Simulation summary

crystal & space group & case & functional & calculated electronic band gap [eV] \\
\hline
Hf$_{2}$CSe & R3m & - & vdW-DF3-opt2 & 0.0 \\
LaFeCN & P4/nmm & (100) surface, 7.2 Å film & HSE06 & 0.0 \\
(100) Mg$_{2}$LaZn$_{2}$ surface & I4/mmm & 8.6 Å thick film & LDA & 0.0 \\
(010) Rb$_{2}$LiVS$_{4}$ surface & Fddd & 6.5 Å thick film & HSE06 & 2.8 \\
Ba$_{4}$Zn$_{2}$N$_{2}$AsP & Pm & - & HSE06 & 1.4 \\
K2HgTe2 & C2/m & (001) surface, 8.4 Å film & PBEsol+D3 & 1.9 \\
Tl2RuCl2Br4 & C2/m & (001) surface, 17.5 Å film & HSE06 & 1.2 \\
Au3In2Sn & - & (010) film, about 8 Å thick (on the ordered crystal's own axes), with Ag for the outermost In & HSE06 & 0.0 \\